Q: What does transition-state theory on ωB97M-V//r2SCAN+rVV10 give for the reaction O-H* + Hf(NMe2)4 → O-Hf(NMe2)3* + HNMe2 (Hf(NMe2)4 = tetrakis(dimethylamido)hafnium) at a full inhibitor layer of methanethiol (bound by MeSH + OH* → CH3S* + H2O; 3.3 per nm²) on amorphous HfO2 surface with an OH density of 6.7 nm⁻² (A = 1.19 nm², P = 10 Pa) (remark: not checked against measurements; from a constrained structure, not a true saddle; one patch of a glass that a learned potential made; with estimated vibrations)?
A: The log10 of the net rate per site in s⁻¹ at 150 °C, for this reaction in the absence of competing ones is 4.1, the log10 of the net rate per site in s⁻¹ at 250 °C, for this reaction in the absence of competing ones is 4.1 and the log10 of the net rate per site in s⁻¹ at 350 °C, for this reaction in the absence of competing ones is 4.0.

Q: What does RPBE//rev-vdW-DF2 give for the Rh(CH2CHCH2)(CO)/Rh(111) adsorption system (remark: the same calculation in rev-vdW-DF2 missed its lab check)?
A: The E_f (vs. Rh(s), CH4(g), H2O(g), H2(g)) is 4.81 eV.